Within PBEsol, FeAl in R-3m is found to have a length of lattice vector a of 4.025 Å, a unit-cell parameter c of 4.928 Å, a D_calc of 5.966 g/cc, a mean nearest-neighbour (NN) spacing of 2.464 Å and an average nearest-neighbor distance around Fe (CN = 8) of 2.465 Å. In the lab, FeAl (Pm-3m) shows a density of 5.56 g/cm³.

the MoSi2-type Ti2Zn (110) surface (8.5-Å-thick slab) was studied in PBE, where its surface energy γ equals 1.88 J/m^2.

Within PBEsol, the (001) surface of PbSeO3 in P21/m (12.8 Å film) (remark: doubtful: it includes the strain energy of another functional's geometry) is found to have a surface energy γ of 0.21 J/m^2.

the ordered Ge0.5Si0.5O2 (110) surface in I41md (4.3-Å-thick slab) was studied in r²SCAN+rVV10, where its E_vac − E_CBM equals 5.12 eV.

Within LDA, wurtzite CuH is found to have a theoretical maximum gap around the Fermi energy of 0.556 eV and a theoretical HOMO-LUMO energy gap ΔEHL of 0.556 eV.

Within PBE, a neutral interstitial carbon atom in Ir (27-atom supercell, referenced to the pure elements) (remark: doubtful: it includes the strain energy of another functional's geometry) is found to have a ΔEf of 2.95 eV.

CeZr3O8 in Amm2 was studied in PBEsol, where its length of lattice vector a equals 3.651 Å, its cell length b equals 7.269 Å and its unit-cell parameter c equals 10.46 Å.

Zn2Cd3S3Se2 in Cm was studied in PBE, where its electron effective mass m* equals 0.10 mₑ.

the TiSiC2 (11-20) surface in P63mc (8.1-Å-thick slab) was studied in HSE06, where its E_vac − E_CBM equals 3.29 eV.

Bi4Sb4SeSTe10 in P1 was studied in SevenNet-l3i5+D3(BJ) (machine-learned potential), where its polycrystalline shear modulus in the Voigt-Reuss-Hill approximation equals 15.54 GPa, its isotropic Young's modulus in the Voigt–Reuss–Hill (VRH) scheme equals 40.84 GPa, its maximum zone-centre vibrational frequency of the computational cell equals 204.2 1/cm and its enthalpy of mixing ΔH_mix from the Cm end members Bi2Sb2SeTe5 and Bi2Sb2STe5 equals -0.023 meV/atom.

W2MoSi6 in C222 was studied in LDA (remark: doubtful: it includes the strain energy of another functional's geometry), where its ΔEf equals -0.42 eV atom⁻¹.

Within r²SCAN, the neutral cesium vacancy in CsVBr3 in P63/mmc (30-atom supercell, referenced to the pure elements) (remark: not the ground state) is found to have a ΔEf of 3.05 eV.

Within BLYP, the RuNi (101) surface in P4/mmm (4.2-Å-thick slab) is found to have a work function of 4.53 eV.

the S (001) surface in Pm-3m (20.3-Å-thick slab) was studied in PBEsol (remark: doubtful: the cells may differ in a second way, such as a distortion that only some of them made, so their differences needn't come from the stated change), where its D(E) averaged from about 0.2 eV below to about 0.2 eV above EF equals 0.443 states/eV per atom.

A sheet of MoO2Br2 was studied in HSEsol, where its theoretical maximum gap around the Fermi energy equals 2.339 eV and its theoretical HOMO-LUMO energy gap ΔEHL equals 2.339 eV.

A neutral interstitial oxygen atom in B2 CsCl (Cs-rich limit, 32-atom supercell) was studied in SCAN (remark: doubtful: it includes the strain energy of another functional's geometry), where its ΔEf equals 1.25 eV.